Simulation summary

With DFT-r2SCAN, we obtain for an O atom (bonded to 2 In and 1 Ga at 1.88 to 2.18 Å) in a-In–Ga–Zn–O with cation ratio In:Ga:Zn = 2:2:1 (defect-free, melt-quenched sample 1) (remark: such values missed their lab check; a learned potential made the glass) a ¹⁷O quadrupole coupling C_Q (eQV_zz/h) of 4.98 MHz and a quadrupole asymmetry parameter η of 0.60.
With DFT-r2SCAN, we obtain for B-doped wurtzite Al$_{0.67}$Sc$_{0.33}$N with B on 16.7% of cation sites (zero external stress, single Al$_{24}$Sc$_{16}$B$_{8}$N$_{48}$ SQS cell, concerted ferroelectric switching via layered hexagonal geometry) a half the switched polarization along c of 103.5 μC/cm².
With r2SCAN-D4//ωB97X-D3(BJ), we obtain for the protonolysis reaction AlF$_{3}$(g) + HCl(g) → AlClF$_{2}$(g) + HF(g) a ΔH$_{r}$(T = 298 K) of 24.7 kJ mol⁻¹.
Calculations on Mg on Si's site next to a vacancy of N in beta-Si3N4 (P63/m) (charge 0, spin 1/2, on the N site with 3 Si at a mean 1.73 Å, about Cs symmetry, nucleus: N with 3 Si at 1.69 to 1.76 Å, 1.69 Å from the atom with the most spin, mean of 2 alike) with PBEsol on HSE06 geometries (remark: this charge is never the stable one) yield an isotropic ¹⁴N hfcc of 4.18 MHz, an axial part b of the ¹⁴N hyperfine interaction (A∥ = a$_{iso}$ + 2b) of 1.49 MHz, a C$_{Q}$(¹⁴N) of -2.14 MHz and a spin-up minus spin-down electron count in the atom's Voronoi cell of 0.028 electrons.
Calculations on a Si atom (bonded to 4 F, and to 2 O of the surface) of intact adsorbed SiF4 on hydroxylated (-111) surface of monoclinic HfO$_{2}$ with 2.3 terminal and 2.3 bridging OH groups per nm² (θ = 0.76 nm⁻²) with HSE06 ΔSCF on r2SCAN+rVV10 geometries (remark: not checked against measurements) yield an E$_{B}$(Si 2p3/2) − E$_{B}$(Si 2p3/2 of Si bonded to 4 F in gas-phase SiF$_{4}$) of -3.47 eV.
Calculations on the complex formed by the Si vacancy and a H interstitial (V$_\text{Si}$–H$_\text{i}$) in alpha-quartz SiO$_{2}$ (P3$_{2}$21, #154) (+1 charge state, S = 1, near-C1 symmetry) with r2SCAN on HSE06 geometries yield a spin population summed over all H atoms of 0.00 electrons, a spin population summed over all O atoms of 2.00 electrons and a spin population summed over all Si atoms of 0.00 electrons.
With r2SCAN-D4//ωB97X-D3(BJ), we obtain for the gas-phase dissociative ionization e⁻ + Hacnac → CH3C(O)CHC(CH3)NH + CH3⁺ + 2 e⁻ (parent molecule: 4-methylamino-3-penten-2-one) a thermochemical threshold at 0 K of 13.29 eV.
With B2GP-PLYP-D3(BJ)//ωB97X-D3(BJ), we obtain for the gas-phase ion-pair formation e⁻ + BrCN → CN⁻ + Br⁺ + e⁻ (parent molecule: cyanogen bromide) (remark: not checked against measurements) a thermochemical threshold at 0 K of 11.56 eV.